DFT results

The silicon-silicon pair (Si_C–Si_C) in 4H-carborundum (4H polytype, charge +1, spin 1/2, on the hexagonal site of C and the hexagonal site of C, about Cs symmetry, nucleus: Si with 3 C at 1.86 to 1.87 Å and 1 Si at 2.22 Å, 2.22 Å from the atom with the most spin, mean of 2 alike) was studied in HSE06 (remark: the isotropic part lacks core polarization), where its isotropic ²⁹Si hyperfine parameter A_iso equals -48.7 MHz and its ²⁹Si dipolar hyperfine coupling T (A∥ = a_iso + 2T) equals -16.0 MHz. The germanium-selenium pair (Ge_Si–Se_Si) in Si (elemental silicon) (charge +1, spin 1/2, about C3v symmetry, nucleus: Si with 4 Si at 2.36 Å, 8.13 Å from the atom with the most spin, mean of 6 alike) was studied in r²SCAN on HSE06 geometries (remark: probably depends on the cell's size; the isotropic part lacks core polarization), where its isotropic ²⁹Si hyperfine parameter A_iso equals -12.6 MHz and its ²⁹Si dipolar hyperfine coupling T (A∥ = a_iso + 2T) equals -0.37 MHz.